First-principles data

DFT (PBEsol) predicts that Sc4CoCu3 [P4/mmm] (remark: without LO-TO splitting) has a highest-frequency Γ mode without LO–TO splitting of 278 1/cm.

PET-MAD-S 1.6 (machine-learned potential) gives orthorhombic ZrSc2Ti3Sn3 [Amm2, No. 38] (remark: doubtful: it relaxed to a cell whose proportions differ from the given one's by over 8%; without LO-TO splitting) a highest-frequency Γ mode without LO–TO splitting of 282 1/cm.

DFT (PBEsol) gives B2Al2P3Sb [Cm] (remark: without LO-TO splitting) a highest-frequency Γ mode without LO–TO splitting of 717 1/cm.

DFT (PBEsol) gives W3C [Pnma] (remark: without LO-TO splitting) a highest-frequency Γ mode without LO–TO splitting of 684 1/cm.

PET-OMat-S (machine-learned potential) predicts that cubic PuRh3 [Pm-3m, No. 221] ((111) biaxial strain, ε = +2.4%) (remark: without LO-TO splitting) has a highest-frequency Γ mode without LO–TO splitting of 165 1/cm.

DFT-LDA predicts that rhombohedral KInCl3 [R-3, No. 148] (remark: without LO-TO splitting) has a highest-frequency Γ mode without LO–TO splitting of 261 1/cm.

DFT (PBEsol) predicts that tetragonal Ba6Bi3N2 [I4/mmm, No. 139] (remark: without LO-TO splitting) has a highest-frequency Γ mode without LO–TO splitting of 304 1/cm.

MACE-MPA-0+D3(BJ) (machine-learned potential) gives monoclinic MgSc2Se2S2 [C2, No. 5] (remark: without LO-TO splitting) a highest-frequency Γ mode without LO–TO splitting of 332 1/cm.

MACE-MPA-0 (machine-learned potential) gives tetragonal ScSe4 [P4/mcc, No. 124] (remark: without LO-TO splitting) a highest-frequency Γ mode without LO–TO splitting of 265 1/cm.

PET-OMAD-S (machine-learned potential) predicts that rhombohedral In4AlAsSb4 [R3m, No. 160] (remark: without LO-TO splitting) has a highest-frequency Γ mode without LO–TO splitting of 338 1/cm.

r2SCAN+D3(BJ) gives rhombohedral In6MoO12 [R-3, No. 148] (remark: without LO-TO splitting) a highest-frequency Γ mode without LO–TO splitting of 789 1/cm.

PET-OMAD-S (machine-learned potential) gives tetragonal Pd6TlSb [P4/mmm, No. 123] (remark: without LO-TO splitting) a highest-frequency Γ mode without LO–TO splitting of 197 1/cm.

PET-OMat-S (machine-learned potential) predicts that cubic In2Sn [Fm-3m, No. 225] (remark: without LO-TO splitting) has a highest-frequency Γ mode without LO–TO splitting of 111 1/cm.

PET-OMAD-S (machine-learned potential) predicts that rhombohedral Cd3Sn2S3Te2 [R3m, No. 160] (remark: without LO-TO splitting) has a highest-frequency Γ mode without LO–TO splitting of 226 1/cm.

HSE06 hybrid DFT gives tetragonal TiTa4Mn5 [P4/mmm, No. 123] (remark: without LO-TO splitting) a highest-frequency Γ mode without LO–TO splitting of 368 1/cm.

r2SCAN+D3(BJ) gives triclinic C18H4Cl4As4S4 [P-1, No. 2] (at 1 gigapascals) (remark: without LO-TO splitting) a highest-frequency Γ mode without LO–TO splitting of 3194 1/cm.

DFT (PBEsol) predicts that cubic TiTaFePt [F-43m, No. 216] (remark: without LO-TO splitting) has a highest-frequency Γ mode without LO–TO splitting of 220 1/cm.

DFT-LDA predicts that B2 TiAu (remark: doubtful; without LO-TO splitting) has a highest-frequency Γ mode without LO–TO splitting of 149 1/cm.

SevenNet-0+D3(BJ) (machine-learned potential) predicts that monoclinic C5H4F2OS2 [C2/c, No. 15] (remark: without LO-TO splitting) has a highest-frequency Γ mode without LO–TO splitting of 3147 1/cm.

PET-OMat-S (machine-learned potential) predicts that SrFeSn2Ge [I4mm] (remark: without LO-TO splitting) has a highest-frequency Γ mode without LO–TO splitting of 293 1/cm.

SevenNet-l3i5 (machine-learned potential) predicts that Ba2AsBr [R-3m] (remark: without LO-TO splitting) has a highest-frequency Γ mode without LO–TO splitting of 116 1/cm.

DFT (PBEsol) predicts that tetragonal MgAg2TiSe4 [I-4, No. 82] (remark: without LO-TO splitting) has a highest-frequency Γ mode without LO–TO splitting of 318 1/cm.

PET-MAD-S 1.6+D3(BJ) (machine-learned potential) gives monoclinic Ag2MgSiSeTe3 [Cm, No. 8] (remark: without LO-TO splitting) a highest-frequency Γ mode without LO–TO splitting of 378 1/cm.

PET-OMat-S (machine-learned potential) gives tetragonal GdNb2Al4 [I4/mmm, No. 139] (remark: without LO-TO splitting) a highest-frequency Γ mode without LO–TO splitting of 349 1/cm.